Computed values

formula	space group	system	functional	remark	result
GaN(10-10), with one NH2 on each top Ga and one H on each top N, after adsorbing 8.1 HF per nm²	-	reaction HF(g) → HF(surface, split or whole), 0.99 nm² cell	HSE06//r2SCAN+rVV10	not checked against measurements	mean energy of reaction for building up this coverage from zero -1.13 eV; incremental reaction energy, averaged from 6.1 per nm² up to this coverage -0.95 eV
a-SiO2 with 4.1 surface OH sites per nm²	-	band of the Si-O stretch of O bonded to Hf and Si (one mode per cell) at the reacting site before the step O-H* + O-Hf(OH)3* → (O)2Hf(OH)2* + H2O (earlier: HfCl4 binds at O-H and loses Cl as HCl, then H2O replaces the grafted group's Cl with OH, releasing HCl (three times)), slab model with a cell area of 1.5 nm²	r2SCAN+rVV10	such values missed their lab check in r2SCAN+rVV10; one small patch, and a learned potential made the glass	harmonic frequency 1106 1/cm; ω_harm (D in place of H) 1109 1/cm
rhombohedral indium gallium zinc oxide (ZnInGaO4)	R3m	Al_Ga center, ordered approximant, 1×10²⁶ neutral defects/m³	PBEsol (partly with r2SCAN force constants) + T-matrix and Boltzmann transport	the same calculation in r2SCAN missed its lab check; the real, disordered material conducts heat much less well	mode-averaged phonon-defect scattering rate at 3 THz with only the interatomic force constants (IFCs) perturbed 3.1 ns⁻¹
zinc-blende GaAs	F-43m	Se on As's site next to interstitial H, charge +1, spin 1/2, about C3v symmetry, nucleus: Se with 1 H at 1.76 Å and 3 Ga at 2.52 to 2.53 Å, part of the defect and with the most spin	PBEsol on HSE06 geometries	this charge is never the stable one	N↑ − N↓ in the atom's Voronoi cell 0.313 electrons
rock salt magnesia	-	Pt_Mg center, M_tot = 1 μ_B at q = -1, M_tot = 0 μ_B at q = -2	HSE06 hybrid DFT	such energies were too low in their lab check	vertical excitation energy from the defect level to the CBM, initial charge state -2 3.42 eV; E_em for hole capture at q = -2 (vertical, if radiative) 3.12 eV
amorphous Ga-Zn-O with Ga:Zn = 1:1	-	H atom (neighbours Ga at 1.53 Å (which has 3 O); nearest O at 2.16 and 2.76 Å) at an O vacancy with one H 3.9 Å away (charge -1; as H on metal; the missing O was bonded to 3 Ga; the metals nearest to the vacant site are Ga at 1.3 Å, Ga at 1.5 Å, Zn at 1.8 Å, Zn at 3.2 Å and Zn at 3.3 Å)	HSE06 on r2SCAN geometries	such values missed their lab check, which had only other elements; a learned potential made the glass; metals trap two of the electrons	²H NMR quadrupolar coupling parameter C_Q 0.079 MHz; electric field gradient asymmetry parameter 0.03
amorphous mixed oxide of indium, gallium and zinc in the atomic proportions 10:1:1	-	O atom (neighbours In at 2.15 Å (which has 5 O), In at 2.23 Å (5 O), In at 2.29 Å (6 O), In at 2.33 Å (5 O)), defect-free quenched configuration #6	r2SCAN meta-GGA	not checked against measurements; a learned potential made the glass	initial-state O 1s core-level shift (CLS) from the mean O binding energy in the defect-free film 0.34 eV
SiHCl3 adsorbed on bare Ti(0001)	-	coverage 0.84 per nm², intact	r2SCAN+rVV10	the slab's magnetism is unchecked; the slab's magnetism is probably much exaggerated; at best metastable, as a reacted form is lower in r2SCAN+rVV10	shortest Cl-Ti bond length between adsorbate and surface 3.00 Å; largest adsorption-induced change in Si-Cl bond length 0.013 Å; largest adsorption-induced change in Si-H bond length 0.001 Å
amorphous Ga-Zn-O with Ga:Zn = 1:5	-	Zn atom (bonded to 4 O; 3.02 Å from the defect) at an O vacancy holding two H (charge +2; as one H on metal and a hydroxyl; the missing O was bonded to 4 Zn; nearest metals Zn at 1.9 Å, Zn at 2.0 Å, Zn at 2.4 Å, Zn at 2.7 Å and Zn at 3.5 Å)	HSE06 on r2SCAN geometries	such values missed their lab check; a learned potential made the glass	⁶⁷Zn quadrupolar coupling constant C_Q 17.7 MHz
gas-phase conversion of AlH(CH3)F to AlHF2 via protonolysis by HF with release of CH4	-	-	transition-state theory with Eckart tunneling on ωB97M-V//ωB97X-D3(BJ)	this method missed its lab check on rates; overstated, as the saddle lies below the reactants	decadic logarithm of the fraction of reactive collisions in the infinite-pressure limit at 100 °C -1.2; decadic logarithm of the fraction of reactive collisions in the infinite-pressure limit at 200 °C -1.7; decadic logarithm of the fraction of reactive collisions in the infinite-pressure limit at 300 °C -2.1; decadic logarithm of the fraction of reactive collisions in the infinite-pressure limit at 400 °C -2.3
splitting of surface-bound SiBr2CH3 into surface-bound SiBrCH3 and one bromine adatom on the silicon/titanium-terminated (131) face of C54 TiSi2 (a-axis shortest, c-axis longest)	-	-	optB88-vdW//rev-vdW-DF2	the same calculation in rev-vdW-DF2 missed its lab check	E_a from the adsorbed reactant 0.02 eV
amorphous Ga-Zn-O with Ga:Zn = 1:2	-	O atom (bonded to 2 Ga and 2 Zn; 3.96 Å from the defect) at interstitial H (charge -1; as a hydroxyl; nearest metals Ga at 2.3 Å, Zn at 2.4 Å, Zn at 2.6 Å, Zn at 2.7 Å and Zn at 3.0 Å)	HSE06 on r2SCAN geometries	such values missed their lab check; a learned potential made the glass; metals trap two of the electrons, and in HSE06 such forms are almost never as stable as charge +1; includes a lasting rearrangement of the glass	¹⁷O NMR quadrupolar coupling parameter C_Q 3.22 MHz
cubic iridium (Ir)	Fm-3m	tin atoms randomly occupying iridium lattice sites, c = 5.8/100 per lattice site	DFT (PBEsol)	-	typical nearest-neighbour Sn–Sn separation 3.52 Å; typical nearest-neighbor distance from Sn to Ir 2.71 Å; typical nearest-neighbour Ir–Ir separation 2.68 Å
monoclinic (P21/c) Hf0.5Zr0.5O2 with Gd on 6.25% of the cation sites, Si on 3.12% of the cation sites and compensating vacancies on 1.56% of the O sites	-	stress-free, one quasi-random Zr15Hf14Gd2SiO63 cell	r2SCAN meta-GGA	-	ε_r^S (static, mean) 18.6; lowest principal static dielectric constant at constant strain 15.9; middle principal static relative permittivity at fixed strain 19.0; largest principal static dielectric constant at fixed strain 21.0
Sr5Ti4O13:Ca (Ruddlesden-Popper structure, 4 Ca in place of Sr per 2 f.u.)	-	lowest-energy configuration found, zero stress, SG C2221, ideal RP-cell axes a ≤ b	DFT (PBEsol)	not checked against measurements	a 3.887 Å; b-axis length 3.887 Å; lattice parameter c 34.725 Å; V/Z 262.26 Å^3; mean angle subtended at a shared anion by adjacent octahedral cations 170.5 °; largest deviation of α, β or γ from 90° 0.2 °
an adatom of N on free-standing monolayer 1T-ZrS2	-	-	r2SCAN+rVV10	the same atoms are lower as another defect; not checked against measurements	defect formation energy in the neutral charge state, with the chemical potential set by N2 gas 2.93 eV
lone tungsten atom on rhodium (111) carrying 25% of a monolayer of carbon	-	-	r2SCAN+rVV10	this method missed its lab check on metal adatoms; the adatom is metastable, as it's lower once it enters or rearranges the surface; the program warned about an electronic state; the slab's magnetism may be an artefact; the added element's arrangement is assumed	E_ad, free-atom reference (negative for exothermic adsorption) -7.851 eV
Ti substituting for Al at the coincidence interface of NiAl(110) with N-terminated wurtzite AlN(000-1)	-	one solute atom per 0.93 nm², matched at 8:11 surface cells, rotated by 12.4°, AlN strained by 3.7% and -2.7%	DFT (PBEsol)	the same calculation in r2SCAN missed its lab check; an idealized interface, with no sites tried inside the AlN; the conductor would break within itself first; includes a transfer of charge that parted faces wouldn't have	change in ideal work of separation per segregant atom, Rice-Wang thermodynamic model, segregant on the AlN fracture surface (negative if embrittling) -3.38 eV
gaseous Mo(SiH3O)(acac)2(OH)	-	acac: acetylacetonate	PW6B95-D3(BJ)//ωB97X-D3(BJ)	the singlet is spin-contaminated, so the true gap may be twice this	energy of the singlet state with respect to the triplet state 31.0 kJ/mol
polar o-ZrO2 co-doped with cation-site Sc (6.25%) and anion-site Cl (3.12%)	-	zero stress, one Zr30Sc2O62Cl2 SQS supercell, coherent switching, oxygen moving across the cation planes, Pbcm pathway	r2SCAN+rVV10	this method missed its lab check; real films switch at far lower fields	intrinsic E_c from the steepest slope of the path (forward) 12.1 MV/cm; E_c (intrinsic, max. path slope, backward) 11.7 MV/cm
thermal ALD of Mo3Si on Si-terminated Mo3Si(110) by sequential exposure to Mo((CH3)3CN)2(N(CH3)2)2 and then SiH3N(CH3)2	-	doses: 10 Pa for 2 s then 100 Pa for 10 s, with 5 s purges	a mean-field microkinetic model on rev-vdW-DF2 (worse than guessing on published processes)	this model missed its lab check; growth from the precursor alone may be false; the model has no sink for the precursor's carbon, so any that stays limits growth; saturation is unsure, as dense layers rebuild the surface; no growth of Mo3Si, with solid Si3N4 favoured; that may be false, as this functional puts deposition too far uphill	net growth per cycle (GPC) of Mo at 100 °C 0.020 atoms/nm²; net growth per cycle (GPC) of Mo at 200 °C 0.13 atoms/nm²; net growth per cycle (GPC) of Si at 200 °C 0.26 atoms/nm²
hydroxylated w-ZnO(0001) with a bridging OH coverage of 5.6 nm⁻²	-	surface O atom (bonded to 2 H and Zn; donating an H bond to I, donating an H bond to O; 0.6 Å above the adsorbate-free surface's top heavy atom) beside reacted SiH2I2 (split into SiH2 (on O) and 2 × I (on Zn)), 0.92 nm⁻² coverage	r2SCAN+rVV10	the slab has an unscreened polarization field; other products may be lower	shortest O-H bond distance 0.96 Å; longest O-H bond distance 1.00 Å; bond distance R(O–Zn) 2.03 Å; H-bond distance between its own H and the accepting I atom 2.86 Å; H-bond distance between its own H and the accepting O atom 1.66 Å
near-interface O vacancy complexed with 2 H atoms at o-Hf0.5Zr0.5O2(100)/a-SiO2	-	depth in a-SiO2 = 5.7 Å, relative to interface 1	r2SCAN meta-GGA	one site in one model; includes a wider rearrangement of the stack; not checked against measurements	ΔE_pass vs. H2 molecules (exothermic < 0), E_F at midgap of o-Hf0.5Zr0.5O2 -1.81 eV
amorphous In-Ga-O with In:Ga = 1:5	-	Ga atom (bonded to 5 O; 3.57 Å from the defect) at an O vacancy with one H 2.8 Å away (charge -1; as H on metal; the missing O was bonded to 3 Ga; the metals nearest to the vacant site are Ga at 1.5 Å, Ga at 1.7 Å, Ga at 2.2 Å, Ga at 3.2 Å and Ga at 3.3 Å)	r2SCAN meta-GGA	not checked against measurements; a learned potential made the glass; metals trap two of the electrons, and in HSE06 such forms are almost never as stable as charge +1; without the cell's charged background, about 0.2 eV higher per unit of positive charge; with the core hole its sign may differ	initial-state Ga 1s core-level shift (CLS) from the mean Ga binding energy in the defect-free film -0.02 eV; initial-state ΔBE(Ga 1s) vs. the same atom without the defect -0.02 eV
rutile TiO2	P42/mnm	Ir on Ti's site, charge +3, spin 1, about D2h symmetry, nucleus: O with 1 Ir at 1.88 Å and 2 Ti at 2.09 Å, 1.88 Å from the atom with the most spin, mean of 4 alike	HSE06 hybrid DFT	the ground state is unsure	a_iso(¹⁷O) -11.3 MHz; ¹⁷O anisotropic hfi parameter (A∥ − a)/2 12.0 MHz; ¹⁷O quadrupole coupling constant -3.41 MHz; asymmetry parameter η 0.10; N↑ − N↓ in the atom's Voronoi cell 0.277 electrons; atomic s spin population ρ_s (PAW sphere) 0.005 electrons
cubic nickel (Ni)	Fm-3m	self-supporting film (orientation (111), thickness 3 nm), 15-layer slab	DFT (PBEsol)	-	Fermi-level DOS per atom 1.70 states/(eV atom)
zircon-type ZrSiO4	-	Y_Zr center, M_tot = 2 μ_B at q = +1, M_tot = 1 μ_B at q = 0	DD-r2SCAN	such values missed their lab check	E_em^vert (e⁻ capture, initial q = +1) 5.50 eV; vertical optical ionization energy, hole to the valence band, initial charge state +1 2.18 eV
amorphous mixed oxide of indium, gallium and zinc in the atomic proportions 4:1:1	-	O atom (bonded to 4 In; 3.20 Å from the defect) at interstitial H (charge +1; as a hydroxyl; nearest metals In at 2.5 Å, In at 2.5 Å, In at 2.8 Å, In at 3.0 Å and In at 3.3 Å)	r2SCAN meta-GGA	not checked against measurements; a learned potential made the glass; without the cell's charged background, about 0.2 eV higher per unit of positive charge; with the core hole its sign may differ	initial-state O 1s core-level shift (CLS) from the mean O binding energy in the defect-free film -0.10 eV; initial-state ΔBE(O 1s) vs. the same atom without the defect 0.03 eV
bare Mo(110)	-	surface Mo atom (bonded to 10 Mo, and to 2 C and O of the adsorbate; 0.1 Å above the adsorbate-free surface's top heavy atom) beside intact adsorbed Ru(acac)3, coverage 0.65 per nm²	r2SCAN ΔSCF on r2SCAN+rVV10 geometries	its lab check passed, but had no case like this; partly dissociated, with a bond stretched by over 18%; at best metastable, as a reacted form is lower	E_B(Mo 3d5/2) (E_F = 0, calibrated to one experimental line) 227.84 eV; ΔBE(Mo 3d5/2) vs. the substrate peak -0.05 eV; initial-state contribution to the Mo 3d5/2 core-level shift relative to the substrate peak 0.03 eV; Mo 3d5/2 XPS shift due to final-state effects, measured from the substrate's own peak -0.08 eV
Al,P-codoped polar orthorhombic Hf0.5Zr0.5O2 (Pca2₁) with 3.12% Al and 3.12% P on the cation sites	-	zero external stress, random alloy modelled by one Hf15Zr15AlPO64 SQS	DFT-LDA	not checked against measurements	calculated bandgap (counting any defect levels) 3.8 eV
Ir3Ta	Pm-3m	cleavage on the (100) plane, L12 structure, cut between atomic planes 1.95 Å apart, with Ir and Ta outermost on one side and Ir on the other	r2SCAN meta-GGA	-	cohesive stress at a rigid separation of 0.15 Å 26.5 GPa; cohesive stress at a rigid separation of 0.3 Å 41.6 GPa; cohesive stress at a rigid separation of 0.45 Å 48.7 GPa; cohesive stress at a rigid separation of 0.6 Å 50.6 GPa; cohesive stress at a rigid separation of 0.8 Å 47.9 GPa; cohesive stress at a rigid separation of 1.05 Å 40.5 GPa
unpassivated GaSb(110) surface	-	etch step *SbH2 + *SbH → *Sb + SbH3(g) (SbH3 forming from SbH2 and a neighbouring SbH; once the site has reacted with 3 HCl), lateral cell size: 1.58 nm²	HSE06-D3(BJ)//r2SCAN+rVV10	its k-points omit Γ, so the gap may be too wide; the initial surface may have a lower form	calculated electronic band gap of the thin slab prior to the step, with surface states included 1.66 eV; highest occupied level of the slab relative to the vacuum level before reaction -5.78 eV; slab LUMO energy vs. vacuum before the reaction step -4.12 eV